DFT results

PET-OMat-S (machine-learned potential) gives Ta7Co (I4/mmm) a lowest zone-centre optic mode frequency (negative when imaginary) of 97.16 cm⁻¹.
HSE06+D3 gives Si$_2$H$_2$Cl$_4$ (P2$_1$/c) (at p = 3 GPa) a lowest zone-centre optic mode frequency (negative when imaginary) of 49.20 cm⁻¹.
DFT-PBEsol predicts that Rb$_2$CdSiTe$_4$ (I$\bar{4}$2m) has a lowest zone-centre optic mode frequency (negative when imaginary) of 37.02 cm⁻¹.
DFT-PBEsol gives Sc$_4$Au$_3$Zn (P4/mmm) a lowest zone-centre optic mode frequency (negative when imaginary) of 49.29 cm⁻¹.
DFT-PBEsol gives CaPb$_2$S$_3$ (P$\bar{3}$m1) a lowest zone-centre optic mode frequency (negative when imaginary) of 47.18 cm⁻¹.
DFT-PBEsol predicts that TiMnFeGa (P$\bar{4}$3m) has a lowest zone-centre optic mode frequency (negative when imaginary) of 120.4 cm⁻¹.
SevenNet-l3i5 (machine-learned potential) gives AlMoCo10 (R-3) a lowest zone-centre optic mode frequency (negative when imaginary) of 68.38 cm⁻¹.
DFT-HSE06 predicts that cubic perovskite sodium metaniobate has a lowest zone-centre optic mode frequency (negative when imaginary) of -201.3 cm⁻¹.
MACE-MPA-0 (machine-learned potential) gives IrPd2NiSi4 (Pm) a lowest zone-centre optic mode frequency (negative when imaginary) of 87.05 cm⁻¹.
DFT-HSE06 gives NbRuCoAl (Pmmm) a lowest zone-centre optic mode frequency (negative when imaginary) of 160.4 cm⁻¹.
PET-OMat-S (machine-learned potential) predicts that Li2GaAlO4 (Pmn21) has a lowest zone-centre optic mode frequency (negative when imaginary) of 125.3 cm⁻¹.
PET-OMat-S (machine-learned potential) gives Nb$_4$Co$_3$Ni (Amm2) a lowest zone-centre optic mode frequency (negative when imaginary) of -40.84 cm⁻¹.
DFT-PBEsol gives Mg$_2$CuAlSe$_4$ (I$\bar{4}$2m) a lowest zone-centre optic mode frequency (negative when imaginary) of 60.35 cm⁻¹, a mean electronic dielectric constant ε$_∞$ of 6.272 and a mean long-wavelength refractive index of 2.505.
SevenNet-0 (machine-learned potential) gives PdNi$_2$BiIn$_6$ (Pm) a lowest zone-centre optic mode frequency (negative when imaginary) of 20.15 cm⁻¹.
PET-OMAD-S (machine-learned potential) gives WTiSn$_2$Se$_8$ (C2/m) a lowest zone-centre optic mode frequency (negative when imaginary) of 29.08 cm⁻¹.
MACE-MPA-0 (machine-learned potential) gives Ag$_2$CdGeTe$_3$Se (Cm) a lowest zone-centre optic mode frequency (negative when imaginary) of 31.64 cm⁻¹.
BEEF-vdW gives BaZn2Bi2 (P-3m1) a lowest zone-centre optic mode frequency (negative when imaginary) of 22.82 cm⁻¹.
PET-OMat-S+D3(BJ) (machine-learned potential) gives CuAsSeTe (R$\bar{3}$m) a lowest zone-centre optic mode frequency (negative when imaginary) of 37.77 cm⁻¹.
DFT-PBEsol gives V$_4$AuAlC$_2$ (P$\bar{6}$m2) a lowest zone-centre optic mode frequency (negative when imaginary) of 86.62 cm⁻¹.
SevenNet-0 (machine-learned potential) predicts that RuFeZn$_4$ (Pmmm) has a lowest zone-centre optic mode frequency (negative when imaginary) of 27.04 cm⁻¹.
MACE-MPA-0 (machine-learned potential) predicts that HfCoC$_2$ (P4/nmm) has a lowest zone-centre optic mode frequency (negative when imaginary) of 55.43 cm⁻¹.
GFN1-xTB (tight binding) predicts that Ag6Si (R-3m) has a lowest zone-centre optic mode frequency (negative when imaginary) of 14.39 cm⁻¹.
DFT-PBEsol gives MgLa2SiSe6 (R-3) a lowest zone-centre optic mode frequency (negative when imaginary) of 51.08 cm⁻¹.
PET-MAD-S 1.6 (machine-learned potential) predicts that MgHg$_3$Se$_2$Te$_2$ (Cmm2) has a lowest zone-centre optic mode frequency (negative when imaginary) of 11.89 cm⁻¹.